DFT results

formula & symmetry & system & theory & lowest zone-centre optic mode frequency (negative when imaginary) [1/cm] \\
\hline
Co$_{3}$PtN & Pm$\bar{3}$m & (001) in-plane biaxial strain of +2% & HSE06 hybrid DFT & 135.7 \\
Pb$_{3}$SnSe$_{3}$Te & R3m & - & DFT-LDA & 32.62 \\
GdGaAl$_{3}$ & I4mm & - & SevenNet-l3i5 (machine-learned potential) & 44.68 \\
In$_{6}$P$_{2}$AsSb$_{3}$ & P3m1 & - & r2SCAN meta-GGA & 24.92 \\